Relaxed structures from a DFT study of the reaction O-SiH2(NHtBu)* + H2O → O-SiH2(OH)* + tBuNH2 (co-reactant's ligand exchange; following O-H* + SiH2(NHtBu)2 → O-SiH2(NHtBu)* + tBuNH2; the grafted Si is bonded to one O of the surface) on hydroxylated α-Al2O3(0001), with 15.3 bridging OH per nm²

They can include metastable forms, forms that only their symmetry keeps from distorting, and reference structures, such as a clean host or a free molecule. Many lattices were held, and may come from another functional. Learned potentials proposed many of the starting structures, and made any amorphous part.

A slab (49 Al, 4 C, 34 H, 1 N, 85 O and 1 Si atoms), relaxed in r2SCAN+rVV10 with the first 35 atoms held:
174
Lattice="12.5758 0 0 -6.2879 10.891 0 0 0 25" pbc="T T F"
Al 0.001 0 6
Al 8.085 1.556 6
Al 3.594 3.112 6
Al -0.897 4.668 6
Al 7.187 6.224 6
Al 2.696 7.78 6
Al -1.796 9.335 6
O 11.002 0.59 6.137
O 1.299 1.069 6.137
O 3.871 1.453 6.137
O 6.511 2.146 6.137
O 9.383 2.625 6.137
O -0.621 3.009 6.137
O 2.019 3.702 6.137
O 4.892 4.181 6.137
O 7.464 4.565 6.137
O -2.472 5.258 6.137
O 0.401 5.737 6.137
O 2.972 6.121 6.137
O 5.612 6.814 6.137
O -4.091 7.293 6.137
O -1.519 7.677 6.137
O 1.121 8.369 6.137
O 3.994 8.848 6.137
O 6.565 9.233 6.137
O -3.37 9.925 6.137
O -0.498 10.404 6.137
O 2.074 10.789 6.137
Al 5.391 1.038 7.002
Al 0.899 2.594 7.002
Al 8.984 4.149 7.002
Al 4.492 5.705 7.002
Al 0.001 7.261 7.002
Al -4.491 8.817 7.002
Al 3.594 10.373 7.002
Al 2.696 0.519 7.277
Al 10.78 2.075 7.279
Al 6.29 3.631 7.278
Al 1.797 5.187 7.279
Al -2.695 6.742 7.278
Al 5.39 8.298 7.28
Al 0.899 9.855 7.277
O 4.277 0.065 8.275
O 6.79 0.559 8.276
O 9.6 0.931 8.277
O -0.214 1.623 8.277
O 2.297 2.117 8.274
O 5.109 2.487 8.274
O 7.87 3.178 8.278
O 10.381 3.671 8.273
O 0.618 4.045 8.279
O 3.376 4.737 8.281
O 5.888 5.226 8.274
O 8.699 5.6 8.277
O -1.111 6.289 8.279
O 1.4 6.783 8.278
O 4.203 7.152 8.284
O 6.97 7.846 8.278
O -3.094 8.338 8.274
O -0.28 8.71 8.276
O 2.478 9.402 8.278
O 4.991 9.894 8.277
O -4.774 10.268 8.276
Al 0.002 0.001 9.149
Al 3.597 3.111 9.139
Al -1.794 9.333 9.144
Al 8.089 1.555 9.151
Al -0.898 4.665 9.15
Al 7.185 6.22 9.15
Al 2.692 7.782 9.152
Al 5.395 1.036 9.603
Al 0.898 2.599 9.607
Al 8.98 4.15 9.607
Al 4.485 5.705 9.611
Al 0 7.26 9.607
Al -4.495 8.816 9.604
Al 3.594 10.373 9.608
O 3.87 1.671 10.447
O 8.364 0.119 10.46
O 11.189 0.48 10.464
O 1.113 0.969 10.461
O 6.7 2.031 10.461
O 9.199 2.519 10.459
O -0.623 3.235 10.452
O 2.212 3.586 10.471
O 4.71 4.071 10.455
O 7.462 4.789 10.461
O -2.284 5.143 10.46
O 0.222 5.639 10.471
O 2.955 6.333 10.491
O 5.799 6.7 10.457
O 8.296 7.186 10.458
O -1.524 7.902 10.452
O 1.308 8.253 10.469
O 3.806 8.738 10.458
O 6.567 9.461 10.458
O -3.187 9.814 10.458
O -0.683 10.297 10.457
Al 2.694 0.516 11.37
Al 10.782 2.079 11.381
Al 6.298 3.625 11.394
Al 1.789 5.17 11.419
Al -2.701 6.738 11.374
Al 5.4 8.301 11.382
Al 0.903 9.852 11.381
Al 12.554 0.026 11.72
Al 8.067 1.575 11.719
Al 3.594 3.113 11.688
Al -0.906 4.689 11.716
Al 7.163 6.24 11.72
Al 2.686 7.789 11.718
Al -1.822 9.355 11.706
O 4.241 7.322 12.531
O -0.281 8.876 12.549
O 6.942 0.436 12.599
H 4.838 0.597 12.625
O 9.61 1.104 12.563
O -0.418 1.552 12.622
O 2.478 2 12.621
H 0.328 2.18 12.642
O 5.125 2.649 12.552
O 7.667 3.096 12.62
O -2.033 3.562 12.609
O 0.629 4.226 12.559
O 3.217 4.647 12.624
O 6.03 5.111 12.594
H 3.957 5.285 12.58
O 8.708 5.767 12.56
O -1.321 6.227 12.598
H -0.611 6.891 12.574
O 6.771 7.767 12.618
O -2.947 8.225 12.596
H 7.531 8.375 12.643
O 2.271 9.308 12.626
O 5.142 9.783 12.599
O -4.764 10.449 12.562
O -2.212 10.88 12.615
H 8.417 3.716 12.65
O 1.6 6.685 12.718
H 3.029 9.919 12.665
H 7.32 0.162 13.439
H 2.949 1.635 13.376
H -1.621 3.255 13.422
H -2.564 7.942 13.431
H 5.512 9.487 13.435
H 9.769 1.371 13.47
H 5.239 2.902 13.474
H 0.784 4.489 13.497
H 6.347 4.842 13.461
H 8.868 6.018 13.47
H 4.388 7.488 13.463
H -0.137 9.129 13.462
H -4.612 10.728 13.466
H 3.597 4.035 14.188
Si 1.56 6.792 14.347
H -1.458 5.042 14.808
H 0.516 7.737 14.813
H 2.872 7.272 14.854
O 3.967 3.743 15.06
N 1.222 5.251 15.07
H -0.048 2.93 15.309
H 3.523 2.912 15.258
H 2.096 4.758 15.257
H -1.176 6.505 15.746
C -1.141 5.413 15.785
C 0.257 4.917 16.143
C 0.237 3.391 16.26
H 1.231 3.016 16.531
H -1.853 5.079 16.545
H -0.464 3.066 17.034
H 0.718 6.623 17.403
C 0.703 5.531 17.474
H 1.711 5.193 17.733
H 0.026 5.25 18.287

A slab (49 Al, 4 C, 34 H, 1 N, 85 O and 1 Si atoms), relaxed in r2SCAN+rVV10 with the first 35 atoms held:
174
Lattice="12.5758 0 0 -6.2879 10.891 0 0 0 25" pbc="T T F"
Al 0.001 0 6
Al 8.085 1.556 6
Al 3.594 3.112 6
Al -0.897 4.668 6
Al 7.187 6.224 6
Al 2.696 7.78 6
Al -1.796 9.335 6
O 11.002 0.59 6.137
O 1.299 1.069 6.137
O 3.871 1.453 6.137
O 6.511 2.146 6.137
O 9.383 2.625 6.137
O -0.621 3.009 6.137
O 2.019 3.702 6.137
O 4.892 4.181 6.137
O 7.464 4.565 6.137
O -2.472 5.258 6.137
O 0.401 5.737 6.137
O 2.972 6.121 6.137
O 5.612 6.814 6.137
O -4.091 7.293 6.137
O -1.519 7.677 6.137
O 1.121 8.369 6.137
O 3.994 8.848 6.137
O 6.565 9.233 6.137
O -3.37 9.925 6.137
O -0.498 10.404 6.137
O 2.074 10.788 6.137
Al 5.39 1.038 7.002
Al 0.899 2.594 7.002
Al 8.984 4.149 7.002
Al 4.492 5.705 7.002
Al 0.001 7.261 7.002
Al -4.49 8.817 7.002
Al 3.594 10.373 7.002
Al 2.696 0.52 7.278
Al 10.78 2.076 7.279
Al 6.289 3.631 7.277
Al 1.797 5.187 7.28
Al -2.693 6.741 7.279
Al 5.39 8.298 7.279
Al 0.899 9.855 7.277
O 4.277 0.066 8.278
O 6.789 0.559 8.274
O 9.601 0.931 8.277
O -0.214 1.623 8.278
O 2.297 2.115 8.276
O 5.107 2.487 8.275
O 7.869 3.178 8.276
O 10.381 3.671 8.274
O 0.616 4.045 8.281
O 3.376 4.736 8.282
O 5.888 5.227 8.274
O 8.7 5.6 8.275
O -1.11 6.29 8.279
O 1.4 6.782 8.278
O 4.205 7.153 8.283
O 6.971 7.847 8.278
O -3.092 8.338 8.275
O -0.28 8.71 8.277
O 2.48 9.402 8.278
O 4.992 9.896 8.278
O -4.772 10.268 8.277
Al 0.003 0.002 9.145
Al 8.087 1.556 9.149
Al 3.595 3.111 9.147
Al 7.186 6.221 9.148
Al 2.693 7.782 9.149
Al -1.791 9.333 9.146
Al -0.898 4.667 9.155
Al 5.392 1.036 9.604
Al 0.896 2.599 9.61
Al 8.983 4.151 9.605
Al 4.484 5.706 9.611
Al 0.001 7.258 9.609
Al -4.49 8.817 9.603
Al 3.593 10.377 9.609
O 8.36 0.119 10.456
O 11.192 0.482 10.472
O 1.116 0.967 10.464
O 3.873 1.674 10.457
O 6.697 2.03 10.46
O 9.192 2.517 10.453
O -0.629 3.229 10.458
O 2.211 3.585 10.467
O 4.71 4.073 10.458
O 7.464 4.79 10.455
O -2.283 5.15 10.454
O 0.221 5.638 10.475
O 2.958 6.34 10.483
O 5.799 6.701 10.458
O 8.297 7.187 10.457
O -1.521 7.9 10.458
O 1.308 8.255 10.468
O 3.81 8.743 10.457
O 6.568 9.46 10.455
O -3.183 9.814 10.459
O -0.683 10.297 10.46
Al 2.704 0.518 11.378
Al 10.765 2.081 11.389
Al 6.297 3.627 11.376
Al 1.796 5.17 11.418
Al -2.699 6.735 11.375
Al 5.4 8.302 11.379
Al 0.903 9.851 11.381
Al -0.008 0.016 11.708
Al 8.066 1.572 11.718
Al 3.585 3.123 11.71
Al -0.912 4.686 11.726
Al 7.162 6.243 11.715
Al 2.69 7.795 11.711
Al -1.82 9.352 11.709
O 0.623 4.217 12.55
O 4.244 7.33 12.533
O 6.941 0.435 12.604
H 4.834 0.594 12.639
O 9.604 1.11 12.565
O -0.384 1.551 12.625
O 2.463 1.997 12.613
H 0.349 2.2 12.611
O 5.125 2.646 12.556
O 7.662 3.098 12.614
O 10.514 3.567 12.571
H 8.424 3.705 12.628
O 3.2 4.644 12.618
O 6.043 5.107 12.604
H 3.95 5.267 12.622
O 8.702 5.77 12.559
O -1.33 6.216 12.619
H -0.616 6.876 12.609
O 6.773 7.771 12.616
O -2.944 8.222 12.6
H 7.537 8.374 12.634
O -0.279 8.873 12.562
O 2.272 9.314 12.619
O 5.154 9.791 12.608
O -4.756 10.435 12.555
O -2.212 10.873 12.621
O 1.611 6.688 12.704
H 3.022 9.935 12.661
H 7.341 0.158 13.434
H 2.881 1.691 13.423
H 6.456 4.814 13.421
H -2.549 7.932 13.427
H 5.543 9.47 13.427
H 9.742 1.338 13.493
H 5.305 2.905 13.46
H -1.887 3.367 13.498
H 0.777 4.449 13.493
H 8.872 6.03 13.465
H 4.377 7.532 13.46
H -0.151 9.162 13.467
H -4.568 10.671 13.464
H 11.577 1.637 14.155
Si 1.616 6.757 14.33
H 2.369 4.621 14.657
H 2.827 7.476 14.817
O 10.954 1.907 14.888
H 0.442 7.489 14.872
N 1.549 5.144 14.964
H 11.29 1.54 15.709
H 0.962 2.691 15.699
H -0.923 4.337 15.696
C 1.11 4.756 16.318
H -0.671 6.001 16.256
H 2.524 3.112 16.434
C -0.401 4.957 16.431
C 1.441 3.275 16.491
H 2.916 5.471 17.294
H 1.587 6.642 17.288
H -0.749 4.679 17.43
C 1.831 5.579 17.39
H 1.096 2.908 17.461
H 1.54 5.264 18.397

A slab (49 Al, 4 C, 32 H, 1 N, 84 O and 1 Si atoms), relaxed in r2SCAN+rVV10 with the first 35 atoms held:
171
Lattice="12.5758 0 0 -6.2879 10.891 0 0 0 25" pbc="T T F"
Al 0.001 0 6
Al 8.085 1.556 6
Al 3.594 3.112 6
Al -0.897 4.668 6
Al 7.187 6.224 6
Al 2.696 7.78 6
Al -1.796 9.335 6
O 11.002 0.59 6.137
O 1.299 1.069 6.137
O 3.871 1.453 6.137
O 6.511 2.146 6.137
O 9.383 2.625 6.137
O -0.621 3.009 6.137
O 2.019 3.702 6.137
O 4.892 4.181 6.137
O 7.464 4.565 6.137
O -2.472 5.258 6.137
O 0.401 5.737 6.137
O 2.972 6.121 6.137
O 5.612 6.814 6.137
O -4.091 7.293 6.137
O -1.519 7.677 6.137
O 1.121 8.369 6.137
O 3.994 8.848 6.137
O 6.565 9.233 6.137
O -3.37 9.925 6.137
O -0.498 10.404 6.137
O 2.074 10.788 6.137
Al 5.39 1.038 7.002
Al 0.899 2.594 7.002
Al 8.984 4.149 7.002
Al 4.492 5.705 7.002
Al 0.001 7.261 7.002
Al -4.49 8.817 7.002
Al 3.594 10.373 7.002
Al 2.696 0.519 7.278
Al 10.78 2.075 7.279
Al 6.289 3.631 7.279
Al 1.797 5.187 7.279
Al -2.694 6.742 7.278
Al 5.39 8.299 7.28
Al 0.899 9.855 7.278
O 4.277 0.066 8.278
O 6.789 0.559 8.277
O 9.599 0.932 8.278
O -0.214 1.622 8.277
O 2.298 2.115 8.275
O 5.108 2.487 8.277
O 7.869 3.178 8.279
O 10.38 3.672 8.273
O 0.618 4.045 8.277
O 3.377 4.736 8.282
O 5.888 5.226 8.275
O 8.7 5.6 8.276
O -1.112 6.29 8.279
O 1.399 6.784 8.277
O 4.205 7.153 8.283
O 6.971 7.847 8.278
O -3.093 8.338 8.275
O -0.281 8.711 8.277
O 2.479 9.403 8.278
O 4.992 9.895 8.276
O -4.773 10.268 8.277
Al 0.003 0.001 9.149
Al 8.087 1.555 9.15
Al 3.595 3.11 9.149
Al -0.896 4.666 9.148
Al 7.185 6.221 9.148
Al 2.693 7.781 9.149
Al -1.794 9.333 9.146
Al 5.391 1.037 9.606
Al 0.898 2.597 9.608
Al 8.981 4.151 9.605
Al 4.485 5.705 9.612
Al 0 7.261 9.607
Al -4.493 8.818 9.605
Al 3.593 10.374 9.607
O -0.628 3.234 10.445
O 8.363 0.12 10.461
O 11.189 0.48 10.463
O 1.114 0.966 10.462
O 3.873 1.674 10.459
O 6.699 2.031 10.464
O 9.196 2.52 10.461
O 2.212 3.585 10.464
O 4.71 4.073 10.462
O 7.464 4.789 10.459
O -2.285 5.145 10.46
O 0.22 5.641 10.468
O 2.956 6.339 10.482
O 5.8 6.7 10.458
O 8.298 7.187 10.458
O -1.522 7.901 10.457
O 1.308 8.256 10.468
O 3.808 8.74 10.456
O 6.566 9.461 10.457
O -3.185 9.814 10.461
O -0.682 10.297 10.461
Al 2.697 0.517 11.382
Al 10.782 2.078 11.377
Al 6.295 3.628 11.382
Al 1.795 5.168 11.412
Al -2.7 6.738 11.376
Al 5.4 8.302 11.38
Al 0.904 9.851 11.381
Al 12.556 0.027 11.719
Al 8.067 1.573 11.719
Al 3.582 3.124 11.714
Al -0.912 4.69 11.712
Al 7.163 6.244 11.716
Al 2.689 7.79 11.711
Al -1.82 9.354 11.71
O 0.62 4.218 12.536
O 4.244 7.323 12.527
O 6.946 0.434 12.607
H 4.828 0.597 12.639
O 9.609 1.103 12.563
O -0.419 1.554 12.62
O 2.46 1.997 12.613
H 0.328 2.181 12.631
O 5.123 2.647 12.56
O 7.665 3.095 12.624
O -2.04 3.559 12.604
H 8.421 3.709 12.645
O 3.191 4.644 12.625
O 6.044 5.107 12.606
H 3.94 5.268 12.626
O 8.705 5.766 12.56
O -1.326 6.218 12.614
H -0.613 6.879 12.598
O 6.772 7.769 12.618
O -2.945 8.222 12.6
H 7.531 8.379 12.64
O -0.279 8.873 12.56
O 2.274 9.308 12.624
O 5.142 9.784 12.599
O -4.766 10.439 12.561
O -2.215 10.873 12.622
O 1.606 6.686 12.706
H 3.033 9.919 12.661
H 7.347 0.147 13.432
H 2.873 1.692 13.425
H -1.623 3.258 13.417
H 6.45 4.821 13.429
H -2.554 7.937 13.431
H 5.52 9.487 13.432
H 9.776 1.373 13.467
H 5.296 2.904 13.466
H 0.785 4.471 13.472
H 8.878 6.026 13.465
H 4.387 7.511 13.456
H -0.144 9.151 13.468
H -4.602 10.702 13.468
Si 1.621 6.735 14.333
H 2.245 4.569 14.826
H 2.894 7.328 14.825
H 0.517 7.564 14.877
N 1.415 5.137 14.976
H -1.234 4.706 15.097
H 0.358 2.728 15.327
C -0.807 5.115 16.017
H -0.915 6.2 15.971
C 0.755 3.185 16.239
C 0.659 4.709 16.167
H 1.8 2.872 16.348
H -1.387 4.75 16.869
H 0.198 2.799 17.098
C 1.242 5.328 17.442
H 1.177 6.42 17.4
H 2.296 5.056 17.549
H 0.705 4.987 18.332

A slab (49 Al, 23 H, 85 O and 1 Si atoms), relaxed in r2SCAN+rVV10 with the first 35 atoms held:
158
Lattice="12.5758 0 0 -6.2879 10.891 0 0 0 25" pbc="T T F"
Al 0.001 0 6
Al 8.085 1.556 6
Al 3.594 3.112 6
Al -0.897 4.668 6
Al 7.187 6.224 6
Al 2.696 7.78 6
Al -1.796 9.335 6
O 11.002 0.59 6.137
O 1.299 1.069 6.137
O 3.871 1.453 6.137
O 6.511 2.146 6.137
O 9.383 2.625 6.137
O -0.621 3.009 6.137
O 2.019 3.702 6.137
O 4.892 4.181 6.137
O 7.464 4.565 6.137
O -2.472 5.258 6.137
O 0.401 5.737 6.137
O 2.972 6.121 6.137
O 5.612 6.814 6.137
O -4.091 7.293 6.137
O -1.519 7.677 6.137
O 1.121 8.369 6.137
O 3.994 8.848 6.137
O 6.565 9.233 6.137
O -3.37 9.925 6.137
O -0.498 10.404 6.137
O 2.074 10.789 6.137
Al 5.391 1.038 7.002
Al 0.899 2.594 7.002
Al 8.984 4.149 7.002
Al 4.492 5.705 7.002
Al 0.001 7.261 7.002
Al -4.491 8.817 7.002
Al 3.594 10.373 7.002
Al 2.695 0.519 7.278
Al 10.78 2.076 7.279
Al 6.289 3.631 7.278
Al 1.797 5.186 7.279
Al -2.694 6.742 7.279
Al 5.391 8.299 7.279
Al 0.898 9.855 7.277
O 4.277 0.066 8.277
O 6.789 0.559 8.276
O 9.598 0.931 8.277
O -0.215 1.623 8.278
O 2.297 2.115 8.274
O 5.107 2.487 8.276
O 7.87 3.178 8.278
O 10.381 3.671 8.275
O 0.616 4.046 8.278
O 3.377 4.737 8.28
O 5.889 5.227 8.273
O 8.7 5.599 8.276
O -1.111 6.289 8.282
O 1.397 6.784 8.28
O 4.206 7.154 8.279
O 6.97 7.846 8.277
O -3.092 8.337 8.275
O -0.281 8.711 8.277
O 2.478 9.403 8.278
O 4.991 9.895 8.276
O -4.774 10.267 8.276
Al 0.003 0 9.15
Al 8.087 1.555 9.149
Al 3.594 3.111 9.147
Al 7.185 6.221 9.148
Al 2.695 7.782 9.144
Al -1.795 9.333 9.145
Al -0.897 4.664 9.153
Al 5.389 1.039 9.604
Al 0.898 2.596 9.608
Al 8.981 4.15 9.606
Al 4.487 5.705 9.61
Al 0.001 7.259 9.611
Al -4.495 8.818 9.605
Al 3.594 10.374 9.605
O 8.363 0.12 10.462
O 11.187 0.478 10.463
O 1.112 0.963 10.46
O 3.87 1.674 10.457
O 6.698 2.032 10.462
O 9.199 2.519 10.461
O -0.622 3.236 10.458
O 2.208 3.588 10.459
O 4.71 4.071 10.454
O 7.462 4.788 10.457
O -2.286 5.143 10.46
O 0.221 5.635 10.48
O 2.955 6.344 10.468
O 5.798 6.7 10.457
O 8.297 7.186 10.456
O -1.519 7.902 10.46
O 1.306 8.264 10.473
O 3.807 8.741 10.456
O 6.563 9.458 10.458
O -3.185 9.813 10.458
O -0.683 10.299 10.459
Al 2.695 0.517 11.382
Al 10.786 2.076 11.382
Al 6.291 3.629 11.384
Al 1.806 5.179 11.407
Al -2.704 6.738 11.376
Al 5.398 8.296 11.39
Al 0.897 9.86 11.379
Al 12.555 0.017 11.719
Al 8.068 1.581 11.715
Al 3.579 3.126 11.708
Al -0.916 4.692 11.723
Al 7.16 6.242 11.716
Al 2.69 7.787 11.7
Al -1.822 9.355 11.707
O 4.233 7.323 12.531
O 6.945 0.442 12.601
H 4.816 0.61 12.636
O 9.608 1.101 12.563
O -0.42 1.542 12.619
O 2.446 2.001 12.6
H 0.343 2.146 12.628
O 5.116 2.649 12.559
O 7.662 3.098 12.621
O -2.037 3.557 12.606
H 8.411 3.72 12.646
O 0.631 4.228 12.558
O 3.179 4.643 12.602
O 6.036 5.108 12.599
H 3.921 5.27 12.646
O 8.701 5.764 12.557
O -1.341 6.215 12.609
H -0.63 6.875 12.619
O 6.771 7.766 12.616
O -2.945 8.224 12.597
H 7.529 8.377 12.639
O -0.276 8.892 12.576
O 2.303 9.331 12.624
O 5.137 9.78 12.6
H 3.057 9.953 12.596
O -4.765 10.435 12.557
O -2.218 10.875 12.618
O 1.59 6.69 12.679
H 7.329 0.186 13.443
H 2.834 1.72 13.433
H -1.647 3.277 13.439
H 6.415 4.837 13.439
H -2.568 7.944 13.435
H 5.497 9.481 13.44
H 9.776 1.363 13.469
H 5.273 2.917 13.466
H 0.893 4.295 13.478
H 8.875 6.016 13.465
H 4.331 7.463 13.476
H -0.206 9.228 13.472
H -4.597 10.674 13.469
Si 1.5 6.75 14.307
H 2.575 8.617 14.341
H 0.138 7.173 14.72
H 1.781 5.435 14.933
O 2.6 7.818 14.906

A slab (49 Al, 23 H, 85 O and 1 Si atoms), relaxed in r2SCAN+rVV10 with the first 35 atoms held:
158
Lattice="12.5758 0 0 -6.2879 10.891 0 0 0 25" pbc="T T F"
Al 0.001 0 6
Al 8.085 1.556 6
Al 3.594 3.112 6
Al -0.897 4.668 6
Al 7.187 6.224 6
Al 2.696 7.78 6
Al -1.796 9.335 6
O 11.002 0.59 6.137
O 1.299 1.069 6.137
O 3.871 1.453 6.137
O 6.511 2.146 6.137
O 9.383 2.625 6.137
O -0.621 3.009 6.137
O 2.019 3.702 6.137
O 4.892 4.181 6.137
O 7.464 4.565 6.137
O -2.472 5.258 6.137
O 0.401 5.737 6.137
O 2.972 6.121 6.137
O 5.612 6.814 6.137
O -4.091 7.293 6.137
O -1.519 7.677 6.137
O 1.121 8.369 6.137
O 3.994 8.848 6.137
O 6.565 9.233 6.137
O -3.37 9.925 6.137
O -0.498 10.404 6.137
O 2.074 10.788 6.137
Al 5.39 1.038 7.002
Al 0.899 2.594 7.002
Al 8.984 4.149 7.002
Al 4.492 5.705 7.002
Al 0.001 7.261 7.002
Al -4.49 8.817 7.002
Al 3.594 10.373 7.002
Al 2.696 0.519 7.278
Al 10.78 2.075 7.279
Al 6.289 3.631 7.278
Al 1.797 5.187 7.279
Al -2.694 6.742 7.278
Al 5.39 8.299 7.28
Al 0.899 9.855 7.278
O 4.277 0.066 8.278
O 6.788 0.559 8.276
O 9.599 0.932 8.277
O -0.214 1.624 8.277
O 2.297 2.116 8.276
O 5.107 2.487 8.276
O 7.869 3.178 8.278
O 10.381 3.671 8.274
O 0.618 4.046 8.279
O 3.377 4.736 8.282
O 5.888 5.226 8.275
O 8.7 5.599 8.276
O -1.111 6.289 8.28
O 1.399 6.782 8.279
O 4.205 7.153 8.282
O 6.97 7.846 8.278
O -3.093 8.338 8.275
O -0.281 8.711 8.277
O 2.479 9.403 8.278
O 4.991 9.895 8.276
O -4.773 10.268 8.276
Al 0.002 0.001 9.149
Al 8.088 1.555 9.15
Al 3.596 3.11 9.145
Al 7.186 6.221 9.149
Al 2.693 7.783 9.149
Al -1.794 9.333 9.147
Al -0.897 4.665 9.15
Al 5.392 1.035 9.605
Al 0.898 2.597 9.61
Al 8.981 4.15 9.606
Al 4.486 5.705 9.61
Al 0 7.261 9.608
Al -4.494 8.817 9.605
Al 3.593 10.375 9.607
O 8.362 0.122 10.458
O 11.188 0.48 10.461
O 1.114 0.965 10.461
O 3.87 1.673 10.456
O 6.698 2.031 10.462
O 9.197 2.52 10.461
O -0.625 3.236 10.452
O 2.21 3.59 10.469
O 4.709 4.072 10.461
O 7.462 4.789 10.457
O -2.286 5.146 10.458
O 0.22 5.638 10.473
O 2.961 6.339 10.483
O 5.798 6.7 10.459
O 8.296 7.186 10.457
O -1.521 7.901 10.459
O 1.307 8.257 10.466
O 3.808 8.74 10.455
O 6.565 9.46 10.457
O -3.185 9.813 10.459
O -0.683 10.297 10.461
Al 2.695 0.513 11.383
Al 10.783 2.077 11.384
Al 6.297 3.627 11.382
Al 1.795 5.179 11.405
Al -2.702 6.738 11.378
Al 5.399 8.301 11.382
Al 0.902 9.853 11.382
Al 12.554 0.023 11.718
Al 8.066 1.575 11.718
Al 3.586 3.111 11.703
Al -0.917 4.691 11.717
Al 7.162 6.243 11.717
Al 2.689 7.798 11.712
Al -1.821 9.352 11.71
O 4.238 7.325 12.542
O 6.943 0.438 12.605
H 4.824 0.6 12.639
O 9.607 1.102 12.562
O -0.422 1.546 12.618
O 2.455 2.001 12.607
H 0.331 2.163 12.64
O 5.124 2.644 12.557
O 7.664 3.097 12.62
O -2.042 3.56 12.602
H 8.419 3.712 12.644
O 0.622 4.226 12.552
O 3.21 4.637 12.624
O 6.037 5.107 12.601
H 3.965 5.256 12.619
O 8.702 5.764 12.557
O -1.334 6.216 12.612
H -0.623 6.878 12.617
O 6.77 7.768 12.617
O -2.949 8.223 12.596
H 7.529 8.377 12.641
O -0.281 8.877 12.572
O 2.273 9.319 12.613
O 5.14 9.781 12.598
O -4.767 10.439 12.561
O -2.218 10.873 12.619
O 1.605 6.689 12.688
H 3.029 9.933 12.651
H 7.343 0.157 13.433
H 2.845 1.705 13.434
H -1.654 3.285 13.438
H 6.426 4.829 13.435
H -2.572 7.945 13.435
H 5.513 9.496 13.436
H 9.778 1.355 13.47
H 5.293 2.889 13.467
H 0.78 4.394 13.492
H 8.882 6.009 13.466
H 4.377 7.552 13.462
H -0.169 9.193 13.471
H -4.604 10.688 13.471
H 2.502 4.734 14.265
Si 1.614 6.687 14.32
H 2.704 7.554 14.838
O 1.83 5.144 14.859
H 0.326 7.153 14.882

A slab (49 Al, 23 H, 85 O and 1 Si atoms), relaxed in r2SCAN+rVV10 with the first 35 atoms held:
158
Lattice="12.5758 0 0 -6.2879 10.891 0 0 0 25" pbc="T T F"
Al 0.001 0 6
Al 8.085 1.556 6
Al 3.594 3.112 6
Al -0.897 4.668 6
Al 7.187 6.224 6
Al 2.696 7.78 6
Al -1.796 9.335 6
O 11.002 0.59 6.137
O 1.299 1.069 6.137
O 3.871 1.453 6.137
O 6.511 2.146 6.137
O 9.383 2.625 6.137
O -0.621 3.009 6.137
O 2.019 3.702 6.137
O 4.892 4.181 6.137
O 7.464 4.565 6.137
O -2.472 5.258 6.137
O 0.401 5.737 6.137
O 2.972 6.121 6.137
O 5.612 6.814 6.137
O -4.091 7.293 6.137
O -1.519 7.677 6.137
O 1.121 8.369 6.137
O 3.994 8.848 6.137
O 6.565 9.233 6.137
O -3.37 9.925 6.137
O -0.498 10.404 6.137
O 2.074 10.789 6.137
Al 5.391 1.038 7.002
Al 0.899 2.594 7.002
Al 8.984 4.149 7.002
Al 4.492 5.705 7.002
Al 0.001 7.261 7.002
Al -4.491 8.817 7.002
Al 3.594 10.373 7.002
Al 2.696 0.52 7.277
Al 10.78 2.074 7.279
Al 6.289 3.63 7.279
Al 1.798 5.187 7.278
Al -2.695 6.743 7.278
Al 5.39 8.299 7.279
Al 0.899 9.855 7.278
O 4.276 0.067 8.274
O 6.789 0.56 8.276
O 9.598 0.932 8.278
O -0.215 1.624 8.278
O 2.297 2.116 8.275
O 5.108 2.488 8.276
O 7.87 3.179 8.281
O 10.38 3.672 8.279
O 0.616 4.046 8.277
O 3.378 4.736 8.28
O 5.891 5.226 8.274
O 8.702 5.6 8.279
O -1.114 6.287 8.281
O 1.397 6.781 8.278
O 4.206 7.153 8.279
O 6.972 7.846 8.277
O -3.093 8.338 8.274
O -0.283 8.708 8.277
O 2.478 9.402 8.277
O 4.992 9.895 8.274
O -4.774 10.268 8.275
Al 0.002 0.001 9.148
Al 3.596 3.111 9.15
Al -0.895 4.665 9.146
Al 7.187 6.222 9.145
Al 2.693 7.78 9.147
Al -1.795 9.335 9.144
Al 8.086 1.554 9.156
Al 5.39 1.039 9.606
Al 0.902 2.596 9.607
Al 8.982 4.148 9.61
Al 4.486 5.704 9.609
Al -0.003 7.258 9.605
Al -4.492 8.82 9.603
Al 3.591 10.374 9.607
O 3.812 8.739 10.45
O -0.685 10.297 10.449
O 8.361 0.12 10.46
O 11.188 0.478 10.461
O 1.113 0.965 10.46
O 3.87 1.679 10.455
O 6.697 2.032 10.467
O 9.196 2.519 10.468
O -0.626 3.232 10.453
O 2.208 3.592 10.461
O 4.711 4.075 10.459
O 7.469 4.789 10.466
O -2.29 5.147 10.48
O 0.213 5.635 10.476
O 2.959 6.343 10.473
O 5.802 6.7 10.453
O 8.3 7.189 10.461
O -1.53 7.889 10.457
O 1.305 8.252 10.466
O 6.567 9.459 10.456
O -3.184 9.815 10.455
Al 2.7 0.52 11.382
Al 10.777 2.069 11.382
Al 6.292 3.625 11.388
Al 1.804 5.185 11.411
Al -2.706 6.745 11.386
Al 5.401 8.301 11.381
Al 0.903 9.849 11.389
Al 12.557 0.021 11.716
Al 8.057 1.561 11.732
Al 3.576 3.131 11.714
Al -0.902 4.669 11.703
Al 7.156 6.241 11.706
Al 2.703 7.794 11.708
Al -1.811 9.368 11.702
O 0.634 4.211 12.549
O 4.249 7.32 12.527
H -0.191 7.928 12.463
O 6.92 0.419 12.586
H 4.83 0.597 12.648
O 9.607 1.102 12.562
O -0.419 1.545 12.618
O 2.449 1.999 12.6
H 0.342 2.153 12.63
O 5.115 2.655 12.563
O 7.659 3.087 12.631
O -2.024 3.557 12.624
O 3.175 4.647 12.617
O 6.046 5.106 12.606
O 8.69 5.801 12.61
O -1.274 6.225 12.584
O 6.776 7.77 12.613
O -2.935 8.234 12.598
H 7.522 8.395 12.621
O -0.277 8.892 12.573
O 2.284 9.307 12.612
O 5.141 9.782 12.593
O -4.765 10.437 12.561
O -2.216 10.877 12.61
H 8.422 3.691 12.672
H 3.918 5.274 12.655
O 1.602 6.697 12.683
H 3.036 9.923 12.657
H 7.2 0.09 13.445
H 2.843 1.721 13.432
H -1.601 3.216 13.418
H 6.457 4.813 13.424
H 5.5 9.491 13.436
H 9.768 1.328 13.479
H 5.269 2.921 13.47
H 0.849 4.391 13.469
H -1.524 6.121 13.505
H 8.688 6.23 13.469
H 4.38 7.489 13.461
H -2.598 8.112 13.489
H -4.606 10.707 13.466
H 0.109 8.415 14.246
Si 1.531 6.735 14.314
H 1.223 5.385 14.864
H 2.836 7.158 14.884
O 0.331 7.693 14.872
